Computed values

Crystal, Symmetry, System, Method, Result
trigonal Pt₂Al₃, P-3m1, "Fe atom occupying an Al lattice site (Fe_Al) (6-fold site), 1 in every 18 substituted", hybrid DFT (HSE06), density of electronic states g(E) within roughly 0.4 eV on either side of the Fermi level 0.188 states/eV per atom; spin polarization around the Fermi energy -8.03 %; net μ_spin per cell 3.712 μ_B; maximum local spin moment 3.535 μ_B
monoclinic TaNb₃As₂P₂, Cm, -, BLYP, density of electronic states g(E) within roughly 0.4 eV on either side of the Fermi level 0.279 states/eV per atom